When Sr2LaTaO6 (R-3) is calculated with mBJ (remark: doubtful), the me* is 1.83 m_e.

When ordered Cs0.5K0.5MgSb0.75As0.25 (I4mm) is calculated with DFT-LDA, the me* is 0.16 m_e.

When KH3NBr (P2_1) is calculated with GGA-PBEsol, the me* is 0.47 m_e.

We ran r²SCAN+rVV10 on chromium sulfide bromide (C2/m) and found that its me* is 0.64 m_e.

When Ta2MoO8 (Cmm2) (+4.5% shear strain between [010] and [001]) is calculated with SCAN (remark: doubtful: the cells may differ in a second way, such as a distortion that only some of them made, so their differences needn't come from the stated change), the me* is 1.79 m_e.

When NaSrRhF6 (P312) (+2.4% biaxial strain in the (0001) plane) is calculated with GGA-PBEsol (remark: doubtful), the me* is 4.71 m_e.

We ran r²SCAN+D3(BJ) on HP1-silicon disulfide (P2_1/c) (-2.4% uniaxial strain along [001]) and found that its me* is 0.57 m_e.

When InGa2BAs4 (P-4m2) is calculated with r2SCAN meta-GGA, the me* is 0.07 m_e.

When C10H4Cl2N4Se4 (P2_1/c) (on the lattice of C10H4Cl2N4S4) is calculated with r²SCAN+D3(BJ)-ATM, the me* is 0.70 m_e.

We ran DFT-LDA on nitrogen (P6_3/mmc) (at 1 GPa) and found that its me* is 1.35 m_e.

When ordered Sn2HgS1.5Te1.5 (Pm) (at 4 GPa) is calculated with GGA-PBEsol (remark: doubtful: the gap is so narrow that the bands may be inverted), the me* is 0.15 m_e.

When Rb4MoS4 (P-43m) (+1.2% shear strain between [110] and [001]) is calculated with GGA-PBEsol (remark: doubtful: the gap is so narrow that the bands may be inverted), the me* is 0.92 m_e.

We ran GGA-PBEsol on Li3GaN2 (Ia-3) and found that its me* is 0.34 m_e.

We ran GGA-PBEsol on BaPbZr2O6 (Amm2) and found that its me* is 0.64 m_e.

We ran GLLB-SC on CaGa4O7 (C2/c) (+1% uniaxial strain along [010]) and found that its me* is 0.42 m_e.

When bismuth tantalate (I4_1/amd) is calculated with DFT-LDA, the me* is 0.48 m_e.